With transition-state theory on r2SCAN+rVV10, we obtain for one Ne atom on free-standing monolayer 1H-MoS2 with a vacancy of one Mo and three of its S neighbours (cut from the upper face) (remark: not checked against measurements; the defect has reconstructed, with an atom moved to another site; rough, by a factor of ten or more; no tunnelling) a log10 of the rate of crossing the barrier through the sheet in s⁻¹ (per opening, from the gas at 1 bar, 25 °C) of -37.9, a log10 of the prefactor for crossing the barrier through the sheet in s⁻¹ (per opening, from the gas at 1 bar, 25 °C) of 6.1, a log10 of the rate of crossing the barrier through the sheet in s⁻¹ (per opening, from the gas at 1 bar, 400 °C) of -13.2 and a log10 of the prefactor for crossing the barrier through the sheet in s⁻¹ (per opening, from the gas at 1 bar, 400 °C) of 6.3.